Simulation summary

We ran GGA-PBEsol on Y,Nb-codoped polar orthorhombic ZrO2 (Pca2₁) with 6.25% Y and 6.25% Nb on the cation sites (film orientation (001), biaxial strain +2%, one Zr28Y2Nb2O64 SQS, switching path: uniform, via Pbcm, oxygen through the cation planes) (remark: the same calculation in r2SCAN+rVV10 missed its lab check; real films switch at far lower fields) and found that its forward intrinsic coercive field (maximum-slope estimate from the switching path) is 14.1 MV/cm and its intrinsic coercive field from the maximum slope of the switching path, backward is 14.1 MV/cm.
We ran RPBE on rescaled r²SCAN geometries on a free-standing 1.73 nm thick (100) film of NbAs in I41md (10 atomic layers) (remark: functionals differ widely on its moments) and found that its DOS at E_F is 0.407 states/(eV atom).